When the etch step (*Ge)2GeBr2 + HBr(g) → (*Ge)GeBr3 + *GeH (HBr breaking the Ge-Ge back bond; once the site has reacted with 1 HBr) on Ge(100)-(2×1), with one H on each dimer atom (1.28 nm² cell) is calculated with rev-vdW-DF2//r2SCAN+rVV10 (remark: not checked against measurements), the reactant adsorption energy (negative if bound) is -0.24 eV and the E(product) − E(separated reactants) is -0.28 eV.
When the etch step (*O)3SiF + HF(g) → (*O)2SiF2 + *OH (HF breaking the Si-O back bond) on amorphous SiO2 with 4.1 OH per nm² (at a site where one Si atom starts bonded to F at 1.59, O at 1.60, O at 1.63, O at 1.63 Å, 1.45 nm² cell) is calculated with HSE06-D3(BJ)//r2SCAN+rVV10 (remark: not checked against measurements; one patch of a glass that a learned potential made; one site of one small amorphous model; the reference surface relaxed to a lower form; the surface is metastable, as it has a lower form), the adsorption energy before reaction (negative if bound) is -0.59 eV.
When the etch step (*GeH)(*Si)2Si(OH) + HCl(g) → (*GeH)(*Si)2SiCl + H2O(g) (HCl replacing OH) on dimer-reconstructed (100) face of Si$_{0.5}$Ge$_{0.5}$ with OH bound to each dimer's silicon atom and H to its germanium partner, alternating sides along the row (Si site with initial bond lengths Si–O 1.66 Å, Si–Si 2.35 and 2.36 Å, Si–Ge 2.47 Å, cleavage of the 1.66 Å bond, 1.22 nm² surface cell) is calculated with HSE06-D3(BJ)//r2SCAN+rVV10 (remark: not checked against measurements; one random arrangement of the alloy), the reactant adsorption energy (negative if bound) is -0.47 eV, the net energy change from isolated reactants to isolated products is -0.33 eV, the reaction energy from separated reactants to adsorbed products is -0.70 eV and the E$_{des}$ of the gaseous product is 0.37 eV.
We ran r2SCAN+rVV10 on the etch step (*N)2(*NH)SiF + CF4(g) → (*N)2SiF2 + *NH(CF3) (CF4 breaking the Si-N back bond (to *NH)) on β-Si$_3$N$_4$(0001) with F and NH coverages of 6.0 and 6.0 nm⁻² (cell area 1.50 nm²) (remark: not checked against measurements) and found that its reactant adsorption energy (negative if bound) is -0.28 eV, its E(product) − E(separated reactants) is 2.65 eV and its reaction energy ΔE at the best site identified (product minus isolated reactants) is 2.31 eV.
We ran r2SCAN+rVV10 on the etch step (*Si)2SiI2 + HI(g) → (*Si)SiI3 + *SiH (HI breaking the Si-Si back bond; once the site has reacted with 1 HI) on (111) surface of silicon with every outermost atom terminated by a single hydrogen atom (cell area 1.15 nm²) (remark: not checked against measurements) and found that its reactant adsorption energy (negative if bound) is -0.24 eV and its reaction energy ΔE at the best site identified (product minus isolated reactants) is -0.28 eV.
When the reaction O-H* + Mn(EtCp)2 → O-Mn(EtCp)* + EtCpH (first ligand exchange) on (0001)-oriented α-Al$_2$O$_3$ with a hydroxylated surface, 15.3 bridge-bonded OH per nm² (1.37 nm² supercell) is calculated with r2SCAN+rVV10 (remark: not checked against measurements; the gas's spin state is unsure), the adsorption energy before reaction (negative if bound) is -1.52 eV, the E(separated products) − E(separated reactants) is -0.79 eV, the ΔE$_{rxn}$ from the separated reactants to the separated products, at the most favourable site found is -0.87 eV and the reaction energy from separated reactants to adsorbed products, before desorption is -1.60 eV.
We ran r2SCAN+rVV10 on the etch step *Zn + *OH + HI(g) → *Zn-I + H2O(g) (HI turning OH into H2O) on hydroxylated wurtzite ZnO(10-10), with 3.0 terminal OH, 3.0 bridging OH and 3.0 H2O per nm² (1.34 nm² cell) (remark: not checked against measurements) and found that its reactant adsorption energy (negative if bound) is -0.27 eV, its net energy change from isolated reactants to isolated products is -1.10 eV, its reaction energy from separated reactants to adsorbed products is -1.25 eV and its E$_{des}$ of the gaseous product is 0.15 eV.